Simulation summary

[r2SCAN] CsCu2Cl2I (space group P2_1/m) (remark: doubtful): hole mass (harmonic mean over directions) = 2.868 m_e
[HSE06] La-Au-Ag compound LaAu4Ag (space group F-43m): density of states within about 0.4 eV of the Fermi level = 0.454 states/eV per atom
[SCAN] CoZnGe (cobalt zinc germanide) (space group Amm2) (remark: doubtful: it includes the strain energy of another functional's geometry): energy of formation = -0.07 eV per atom
[r2SCAN] Nb2CoIrSi2 (niobium cobalt iridium silicide) (space group P-4m2), superlattice period 1 + 1: elastic Debye temperature = 458.0 K
[r2SCAN] Y-Au-Pb compound Y2AuPb (space group P2_1/m): energy of formation = -0.84 eV per atom
[PBEsol] CrFeNi8 (space group P4/n), 2 + 2 superlattice (remark: doubtful): calculated band gap = 0.00 eV
[PBEsol] Y4CdAuZn2 (space group P2/m), 2 + 2 superlattice: density of states within about 0.4 eV of the Fermi level = 0.820 states/eV per atom
[r2SCAN+SOC] Hf-Ti-Nb compound HfTiNb4 (space group C2/m), superlattice period 2 + 2: density of states within about 0.4 eV of the Fermi level = 1.392 states/eV per atom
[r2SCAN] Ti-Co-Ir compound Ti8CoIr (space group P2_1/m), superlattice period 2 + 2: density of states within about 0.4 eV of the Fermi level = 1.179 states/eV per atom
[r2SCAN] Ba-Ag-Pd compound BaAg2Pd (space group Cmcm): lattice constant a = 4.525 Å, lattice constant b = 11.04 Å, lattice constant c = 7.985 Å, density = 7.649 g/cm³, mean distance to the nearest neighbour = 2.831 Å, mean distance from Ba to its 13 nearest neighbours = 3.515 Å
[HLE17] scheelite-type zirconium germanate: onset of strong absorption (10 per μm) = 4.604 eV, reflectance at 589 nm = 13.22 %, refractive index at 589 nm = 2.143, extinction coefficient at 589 nm = 0.000, refractive index at 193 nm = 2.796, extinction coefficient at 193 nm = 0.897
[PBEsol+DMFT] Mn-Co-Ir-Pt compound Mn2CoIrPt4 (space group P4/mmm), superlattice period 2 + 2 (remark: not the ground state): calculated band gap = 0.00 eV